Computed values

GGA-PBEsol predicts that randomly distributed Ta_W substitutional defects in W (tungsten) (Im-3m, #229) (defect-to-lattice-site ratio 12.0:100) has a density ρ of 19.4 g/cm3 and a (V − V_perfect)/V_perfect at equal number of lattice sites (uncertainty ≥ 0.5 pp) of 1.1 %.

rev-vdW-DF2 gives solid Sm(hfac)3(C3H4N2)2 (C3H4N2 has SMILES c1cn[nH]c1) (molecular crystal, space group P21/c, 4 formula units per primitive cell) a density ρ of 2.032 g/cm3 and a lattice repeat distance along the unique axis of 22.132 Å.